Computed values

Within r2SCAN, Al2Au3Cu3 (Immm, No. 71) is found to have a colour CIELAB (L*) of 86, a colour CIELAB (a*) of 4, a colour CIELAB (b*) of 21 and a colour CIELAB (C*) of 21.
Bi12Ni4Ca (Im-3, No. 204) was studied in r2SCAN+rVV10, where its colour CIELAB (L*) equals 83, its colour CIELAB (a*) equals 1, its colour CIELAB (b*) equals 3 and its colour CIELAB (C*) equals 3.
Within r2SCAN, Ta3ScCa4N8 (R-3m, No. 166) is found to have a colour CIELAB (L*) of 47, a colour CIELAB (a*) of -3, a colour CIELAB (b*) of -20 and a colour CIELAB (C*) of 20.
InLa5 (Cmmm, No. 65) was studied in r2SCAN, where its colour CIELAB (L*) equals 88, its colour CIELAB (a*) equals -1, its colour CIELAB (b*) equals 3 and its colour CIELAB (C*) equals 4.
Within r2SCAN, AgCa (Pm-3m, No. 221) is found to have a colour CIELAB (L*) of 86, a colour CIELAB (a*) of -3, a colour CIELAB (b*) of 14 and a colour CIELAB (C*) of 14.
AlAuAg (I4mm, No. 107) was studied in r2SCAN, where its colour CIELAB (L*) equals 84, its colour CIELAB (a*) equals 2, its colour CIELAB (b*) equals 1 and its colour CIELAB (C*) equals 2.
Sc5NbC4 (C2/m) was studied in r2SCAN, where its colour CIELAB (L*) equals 72, its colour CIELAB (a*) equals 2, its colour CIELAB (b*) equals 13 and its colour CIELAB (C*) equals 13.
Within r2SCAN, Cu5Pt6Sc (P2/m, No. 10) is found to have a colour CIELAB (L*) of 80, a colour CIELAB (a*) of 3, a colour CIELAB (b*) of 3 and a colour CIELAB (C*) of 5.
Within r2SCAN, TiNbVAl (F-43m) is found to have a colour CIELAB (L*) of 79, a colour CIELAB (a*) of 1, a colour CIELAB (b*) of 0.00 and a colour CIELAB (C*) of 1.
Within r2SCAN, NiMnZrSi2 (I-4m2, No. 119) is found to have a colour CIELAB (L*) of 75, a colour CIELAB (a*) of 2, a colour CIELAB (b*) of 2 and a colour CIELAB (C*) of 3.
BiRhP (P21/c, No. 14) was studied in r2SCAN, where its colour CIELAB (L*) equals 78, its colour CIELAB (a*) equals -1, its colour CIELAB (b*) equals -1 and its colour CIELAB (C*) equals 2.
Y8GeP3Se4 (R-3m) was studied in r2SCAN, where its colour CIELAB (L*) equals 57, its colour CIELAB (a*) equals 3, its colour CIELAB (b*) equals -4 and its colour CIELAB (C*) equals 5.
Within r2SCAN, TbPdAs (Pnma) is found to have a colour CIELAB (L*) of 74, a colour CIELAB (a*) of 0.00, a colour CIELAB (b*) of 2 and a colour CIELAB (C*) of 2.
Within r2SCAN, SnPd2La2P (P-6m2, No. 187) is found to have a colour CIELAB (L*) of 71, a colour CIELAB (a*) of 0.00, a colour CIELAB (b*) of 3 and a colour CIELAB (C*) of 3.
Sn4Rh3NiBa2 (P-4m2, No. 115) was studied in r2SCAN, where its colour CIELAB (L*) equals 79, its colour CIELAB (a*) equals 0.00, its colour CIELAB (b*) equals 10 and its colour CIELAB (C*) equals 10.
Al3Cu2PdZr3 (P-62m, No. 189) was studied in r2SCAN, where its colour CIELAB (L*) equals 77, its colour CIELAB (a*) equals 1, its colour CIELAB (b*) equals 0.00 and its colour CIELAB (C*) equals 1.